Simulation summary

| Formula | Space group | Case | Method | Remark | Result |
|---|---|---|---|---|---|
| the gas-phase reaction PH2(OH) → PH + H2O | - | - | ωB97M-V//PBE0-D3(BJ) | not checked against measurements; the products need a change of spin | one-step enthalpic barrier at 298 K 270.6 kJ/mol; Gibbs free energy of activation at 298 K and 1 bar (one step) 269 kJ/mol; Gibbs free energy of activation at 500 K and 1 bar (one step) 268 kJ/mol; Gibbs free energy of activation at 700 K and 1 bar (one step) 267 kJ/mol |
| amorphous SiO2 with 4.1 OH/nm² | - | reaction [C2H3O2]* + MoOF4 → F* + [C2H3O2]MoOF3 at a full inhibitor layer of acetic acid (bound by AcOH + OH* → C2H3O2* + H2O; 3.4 per nm²), less one molecule per cell,, 10 Pa gas pressure, 1.45 nm² cell | transition-state theory on optB88-vdW//r²SCAN+rVV10 | not checked against measurements; from a constrained structure, not a true saddle; one patch of a glass that a learned potential made; the slab has a lower form; with estimated vibrations | log10 of the net turnover frequency in s⁻¹ at 250 °C, neglecting competing reactions 3.4; log10 of the net turnover frequency in s⁻¹ at 400 °C, neglecting competing reactions 2.5; log10 of the net turnover frequency in s⁻¹ at 550 °C, neglecting competing reactions 2.0 |
| 4H-SiC | - | vacancy–F complex (V_{Si}–F_{C}), 4H polytype, charge +1, spin 1, on the hexagonal site of Si and the quasi-cubic site of C, about Cs symmetry, nucleus: Si with 4 C at 1.83 to 1.90 Å, 1.83 Å from the atom with the most spin, mean of 2 alike, the lower in isotropic coupling's size of 2 such | PBEsol on HSE06 geometries | - | local spin population from Voronoi analysis 0.016 electrons |
| ZnO(0001) (wurtzite, hydroxylated, bridging OH 5.6/nm²) | - | band of the Si-O stretch of O bonded to Si and two Zn (one mode per cell) at the reacting site after the step O-H* + SiMe3(NMe2) → O-SiMe3* + HNMe2, slab model with a cell area of 1.1 nm² | PBEsol | not checked against measurements; the slab has an unscreened polarization field; the product may have lower forms | IR intensity per cell with the field normal to the surface 160 km/mol |
| cubic BAs | F-43m | Co on B's site | r²SCAN with HSE06 band edges | less sure for a partly filled d or f shell; this method missed its lab check | ε(0/+1) − Ev 0.29 eV; Ec − ε(0/+1) 1.54 eV; ε(-1/0) − Ev 0.84 eV; Ec − ε(-1/0) 0.98 eV |
| zinc-doped Hf0.5Zr0.5O2, monoclinic P21/c polymorph, 3.12% cation-site substitution, 1.56% of O sites vacant as compensation | - | on a (111) polar-phase template at -2% epitaxial strain, in its own energetically favored orientation, one Zr16Hf15ZnO63 quasirandom configuration | r²SCAN+rVV10 | the monoclinic phase is strongly distorted | average transverse effective charge Z*T of Zn 2.42 e; average transverse effective charge Z*T of Hf 5.18 e; average transverse effective charge Z*T of Zr 5.27 e; average transverse effective charge Z*T of O -2.61 e |
| β-Si3N4 | - | Ag interstitial (Ag_{i}), total magnetic moment 0 μB for q = -1 and 1 μB for q = -2 | HSE06 | one charge is never the lowest (negative U); such energies were too low in their lab check | vertical defect-to-conduction-band transition energy, initial charge -2 1.86 eV; vertical emission energy for recombination of a valence band hole with the defect in charge state -2 3.91 eV |
| missing O atom with 2 H atoms added, near the boundary of amorphous Al2O3 on amorphous InGa3Zn2O8 | - | 0.4 Å into the a-Al2O3 from interface 2 | HSE06 | one site in one model; shallow levels aren't counted; the passivant doesn't stay bonded at the defect; includes a wider rearrangement of the stack | stable charge state at the a-InGa3Zn2O8 VBM 4 e; defect charge state with the Fermi level at the conduction band edge of amorphous InGa3Zn2O8 2 e |
| product complex that precedes separation into Al(CH3)2(NH2) and Si(CH3)(NH2)3 in the vapor-phase Al(CH3)3 + Si(NH2)4 reaction | - | singlet; second reactant: a molecular model of an amino group; surface modeled: silicon nitride | ωB97M-V//ωB97X-D3(BJ) | not checked against measurements | ΔH(298 K) relative to separated reactants -124.7 kJ/mol |
| F substituting for O in a TiN(001)/monoclinic HfO2(010)/TiN(001) stack carrying 3.7 extra O atoms per nm² | - | distance to the outermost electrode plane 2.0 Å, interface 1, neighbours: 2 Hf, 1 Ti, sheet density 9.4×10¹³ cm⁻² | r²SCAN | one site in one model; only its sign was checked against measurements | change in n-type Schottky barrier height, ΔSBH_n (positive with rising EWF) -0.14 eV |
| Al–N bond cleavage in Al(OH)2(H2O)-NHAl(OH)2(H2O) (a cluster model of AlN) by HF in aqueous solution | - | 3 additional explicit waters, etchant concentration 1 mol/L, via initial coordination of the entering group to the metal | r²SCAN-D4/SMD//B3LYP-D4 | this method missed its lab check; the change with temperature is unreliable; the metal has fewer neighbors than in many solids, so may react far more easily than its film; the metal may hold too few waters; ωB97M-V's barriers on metals are below measured ones; forms with a further bridge, which can be much lower, were left out | log10(k_Eyring/s⁻¹) per bond at 80 °C with 1 mol/L etchant 5.7 |
| S-site Ti in free-standing 2H-WS2 single layer | - | - | HSE06 | such sites, shapes and spins missed their lab check | net magnetic moment from spin at q = -1 1 μB; shortest Ti–W interatomic distance at charge -1 2.67 Å; Bader net charge on titanium in charge state -1 1.13 e |
| adsorbed CoF2 on Si-terminated CoSi2(111) | - | - | rev-vdW-DF2 | some starts fell apart, so it may be short-lived | shortest Co–Si bond length between adsorbate and surface 2.30 Å; shortest Co(adsorbate)–Co(surface) bond length 2.39 Å; shortest F–Si bond length between adsorbate and surface 1.73 Å; Co-F bond length of the adsorbed species 2.11 Å |
| zinc-blende InP | F-43m | interstitial Pd, with the pure elements as reservoirs | r²SCAN+rVV10 with HSE06 band edges | a lower state may be missing; not checked against measurements | defect formation energy with EF halfway between the VBM and CBM 0.81 eV; preferred defect charge q with the electron chemical potential at mid-gap 0.00 e |
| gas-phase reaction TiH(NMe2)3 → TiH(NMe2)2 + NMe2 | - | - | r²SCAN-D4//PBE0-D3(BJ) | not checked against measurements | bond dissociation energy at 298 K (as an enthalpy) 337.3 kJ/mol |
| gas-phase reaction e + AlCl3(C2H4) → AlCl2(C2H4) + Cl⁺ + 2e | - | - | B2GP-PLYP-D3(BJ)//ωB97X-D3(BJ) | not checked against measurements | 0 K thermochemical threshold energy 17.30 eV |
| indium gallium oxide (amorphous, 3 In per 1 Ga) | - | O vacancy (charge +1; the missing O was bonded to 3 In and 1 Ga; nearest metals In at 2.1 Å, In at 2.1 Å, Ga at 2.4 Å, In at 2.6 Å and In at 3.6 Å) | HSE06 on r²SCAN geometries | not checked against measurements; a learned potential made the glass; it may ionize in a larger cell; this form is never the stable one in HSE06 | root-mean-square width of the entire electron spin resonance spectrum arising from indium, gallium and hydrogen hyperfine interactions 264.9 mT; root-mean-square width of the entire electron spin resonance spectrum arising from indium, gallium and hydrogen hyperfine interactions (neglecting the nucleus that broadens it most) 88.5 mT; spin delocalization (participation ratio, fraction of the ~180-atom cell) 0.054 |
| the reaction CF3C(O)2CHC(O)CF(O)O* → CF3C(O)2CHCO* + OCFO* on Cu(111) | - | - | rev-vdW-DF2 | - | transition-state C–C bond length for the bond being broken 2.02 Å; modulus of the imaginary harmonic frequency of the transition structure on a rigid slab 561 cm^-1; net QTAIM charge on the adsorbate in the transition state -2.39 e; ΔZPE‡ (forward) -0.05 eV |
| the reaction Ru(dmbd)(CO)* → Ru(dmbd)* + CO* on Ru(10-11) | - | dmbd: 2,3-dimethylbutadiene | r²SCAN+rVV10//rev-vdW-DF2 | the same calculation in rev-vdW-DF2 missed its lab check | activation energy (Ea) relative to the adsorbed reactant state 0.45 eV |
| indium gallium oxide (amorphous, 2 In per 1 Ga) | - | Ga atom (neighbours O at 1.89, 1.91, 2.02, 2.03, 2.10 and 2.23 Å; nearest metal Ga at 2.99 Å; 2.65 Å from the defect) at interstitial H (charge +1; as a hydroxyl; nearest metals Ga at 2.5 Å, Ga at 2.6 Å, Ga at 2.6 Å, In at 2.8 Å and In at 2.9 Å) | LAK ΔSCF on r²SCAN geometries | not checked against measurements; a learned potential made the glass; without the cell's charged background, about 0.2 eV higher per unit of positive charge | Ga 2p core-level binding energy shift relative to the Ga average in the defect-free film 0.32 eV |
| Si(100)-(2×1), with one OH and one H on each dimer, and every OH on the same side of the row | - | band of the Si-O stretch of OH bonded to Si (one mode per cell) at the reacting site after the step O-H* + Hf(NEtMe)4 → O-Hf(NEtMe)3* + HNEtMe, 1.2 nm² cell | PBEsol | the product may have lower forms | d_avg of the bonds involved in the stretching mode 1.654 Å |
| zincblende GaP | - | vanadium incorporated on the Ga sublattice, charge q = 0, 2S = 2, n_def = 1×10²⁰ cm⁻³ | HSE06 (partly with r²SCAN force constants) + T-matrix and Boltzmann transport | the same calculation in r2SCAN missed its lab check; leaves out scattering by the defect's spin or reorientation; from a small supercell, whose images affect the defect strongly | lattice thermal conductivity (T = 300 K, boundary mean free path Λb = 20 nm) 7.63 W m⁻¹ K⁻¹; lattice thermal conductivity (T = 300 K, boundary mean free path Λb = 100 nm) 18.9 W m⁻¹ K⁻¹; lattice thermal conductivity (T = 300 K, boundary mean free path Λb = 1000 nm) 41.8 W m⁻¹ K⁻¹ |
| sinoite (Si2N2O) | - | Cu incorporated on the Si sublattice (Cu_{Si}), charge -2, spin 1/2, about C1 symmetry, nucleus: Si with 1 O at 1.63 Å and 3 N at 1.65 to 1.74 Å, 2.98 Å from the atom with the most spin | DD-PBE0 on HSE06 geometries | the isotropic part lacks core polarization | Fermi-contact hyperfine coupling a for silicon-29 5.22 MHz; ²⁹Si anisotropic HFCC A_aniso (A∥ = A_iso + 2A_aniso) 0.45 MHz |
| amorphous HfO2 film surface carrying 6.7 fluorine atoms per nm² | - | reaction Hf* + TMEDA(g) → Hf(TMEDA)* (TMEDA = tetramethylethylenediamine) at a top Hf atom (originally bonded to 5 F and 1 O), in-plane supercell area: 1.19 nm2 | ωB97M-V//r²SCAN+rVV10 | not checked against measurements; a state may be metastable; one patch of a glass that a learned potential made; the surface is metastable, as it has a lower form | ligand uptake energy (negative = exothermic) -2.17 eV |